Compound, Space group, Method, Result
tetragonal CuPt6Mo, P4/mmm, r2SCAN, Mo 4d partial density of states at the Fermi level per eV per Mo atom 1.16; Pt 5d partial density of states at the Fermi level per eV per Pt atom 0.70; Cu 3d partial density of states at the Fermi level per eV per Cu atom 0.22
tetragonal Ni3MgLa2P4, P-4m2, r2SCAN, σ_abs/V for a small spherical nanoparticle in water at λ = 400–700 nm 14 μm²/μm³; σ_abs/V for a small spherical nanoparticle in water at λ = 700–1350 nm 6.5 μm²/μm³
orthorhombic IrPbTlO4, Imma, r2SCAN, nearest-neighbour bond length d(Ir–O) 1.97 angstrom; nearest-neighbour bond length d(Pb–O) 2.40 angstrom; nearest-neighbour bond length d(Tl–O) 2.40 angstrom
RbTl2UI6, R3, r²SCAN+U, net magnetization 0.069 T
hexagonal AuV4GeN2, P-6m2, r2SCAN, σ_abs/V for a small spherical nanoparticle in water at λ = 400–700 nm 16 μm²/μm³; σ_abs/V for a small spherical nanoparticle in water at λ = 700–1350 nm 3.7 μm²/μm³
orthorhombic GaYLaSi, Amm2, r2SCAN, N(EF) 0.52 per eV per atom
rhombohedral In2Cd3S6, R3, r²SCAN+rVV10, principal component of the electric field gradient at the cadmium site -7.90 ×10²¹ V/m²; EFG asymmetry (Cd) 0.31
orthorhombic Mg13Sc3, Amm2, r2SCAN, plasma frequency 3.05 eV; Fermi-surface rms average of vF 3.42 ×10⁵ m/s; interconnect figure of merit ρλ 20.7 ×10⁻¹⁶ Ω m²; smallest intraband plasma frequency 2.42 eV; maximum plasma frequency 3.42 eV; best-axis ρλ 18.0 ×10⁻¹⁶ Ω m²